| Crystal | Space group | System | Method | Remark | Result |
|---|---|---|---|---|---|
| AgTe₂Y | P3̄m1, no. 164 | - | PBEsol | - | G_VRH 22.84 GPa; isotropic Young's modulus in the Voigt–Reuss–Hill (VRH) scheme 60.58 GPa; C11 86.33 GPa; C12 41.13 GPa; C13 42.60 GPa |
| FeNi₁₀Pt | C2/m, no. 12 | -0.8% axial strain in the [010] direction | HSE06 | - | density of electronic states g(E) within roughly 0.4 eV on either side of the Fermi level 0.213 states/eV per atom; near-EF spin polarization -1.99 %; largest local spin magnetic moment μ_spin 3.474 Bohr magnetons; strain energy per atom 0.267 meV per atom; applied uniaxial stress (σ > 0 for tension) -1.015 GPa |
| Ga₂HfMgO₆ | R3, no. 146 | -2.4% axial strain in the [112̄0] direction | r2SCAN | - | strain energy per atom 4.389 meV per atom; applied uniaxial stress (σ > 0 for tension) -5.458 GPa |
| ClOSr | C2/m, no. 12 | - | r2SCAN+D3(BJ) | doubtful: it relaxed to a cell whose proportions differ from the given one's by over 8% | computed Eg^dir 3.357 eV |